Calculated properties

Compound & Space group & Theory & Result \\
\hline
AgC2N2H4S & P-1 & r2SCAN+rVV10 and r2SCAN & strongest IR peak position 2128 cm⁻¹; integrated intensity of the strongest infrared absorption band 1108 km/mol; sum of IR intensities 2422 km/mol; maximum polar-mode LO frequency ωLO 3481 cm⁻¹ \\
MgCd2ZnTe4 (magnesium cadmium zinc telluride) & #82 & r2SCAN+rVV10 & isochoric specific heat capacity (298 K) 0.233 J/(g K) \\